Simulation summary

RbKCrO3 (space group P-1) by r²SCAN+U => electron effective mass 3.90 electron masses
Au10Zn6Ga (space group P-31m) by r²SCAN => states at the Fermi level per eV per atom of its element (Au 5d) 0.078, states at the Fermi level per eV per atom of its element (Zn 3d) 0.005, states at the Fermi level per eV per atom of its element (Ga 4s) 0.087, states at the Fermi level per eV per atom of its element (Ga 4p) 0.53
C16H14N4NiO6S4 (space group P-1) by r²SCAN + spin-orbit coupling => valence split off energy 0.16 eV, valence spin splitting 0.00 meV, valence spin splitting coefficient α 0.00 eV Å, conduction spin splitting 0.00 meV, conduction spin splitting coefficient α 0.00 eV Å
Ba2CaCu2ZnO6 (space group P4/mmm) by r²SCAN+U => magnetic moment 0.00 μB per atom